DFT (PBE) predicts that Ba3Re2O9 in R-3m, no. 166 has a net spin moment of 0.00 Bohr magnetons per atom.
r2SCAN meta-GGA predicts that Tl5Se2I in I4/mcm, no. 140 has an ε_elec from r2SCAN of 11.18.
r2SCAN meta-GGA predicts that AgF2 in Pna2_1, no. 33 has a max. AM spin splitting of 0.16 eV, an average altermagnetic (AM) splitting of opposite-spin bands of 0.014 eV and an energy gain of the most stable altermagnetic configuration over the lowest non-altermagnetic one of 10.2 meV per magnetic atom.
r²SCAN+U predicts that Li2FeF6 in P4_2/mnm, no. 136 has a maximum magnetic moment on an individual atom of 3.32 Bohr magnetons, a net magnetization of 0.00 T and an energy advantage of parallel spin alignment over the best alternative arrangement of -1 meV per magnetic atom.
r2SCAN meta-GGA gives Ca3MgB16O28 in Pm, no. 6 a formation energy of -2.75 eV atom⁻¹.
r2SCAN meta-GGA gives CeFe10Al2 in C2/m, no. 12 a net spin moment of 1.81 Bohr magnetons per atom.
r²SCAN+rVV10 predicts that La2ICl2 in C2/m, no. 12 has a D_calc of 4.78 g/cm³, an energy above the convex hull of competing phases of 71 meV atom⁻¹ and an E_coh per atom of 4.49 eV atom⁻¹.
r²SCAN+rVV10 gives CsIrSe2 in R-3m a D_calc of 8.01 g/cm³, an energy above the convex hull of competing phases of 20 meV atom⁻¹ and an E_coh per atom of 4.18 eV atom⁻¹.
r2SCAN meta-GGA predicts that zircon-type ScPO4 in I4_1/amd, no. 141 has a calculated lowest direct bandgap of 5.42 eV.
r²SCAN+rVV10 predicts that Rb2VI2Br4 in Fmmm, no. 69 has a maximum magnetic moment on an individual atom of 1.08 Bohr magnetons, a net magnetization of 0.00 T and an energy advantage of parallel spin alignment over the best alternative arrangement of -1 meV per magnetic atom.
r²SCANh predicts that AgP2 in P2_1/c, no. 14 has a net spin moment of 0.00 Bohr magnetons per atom.
r2SCAN meta-GGA gives Li3TlHg2Te4 in P-3m1, no. 164 an atomic volume of 28.6 Å³/atom.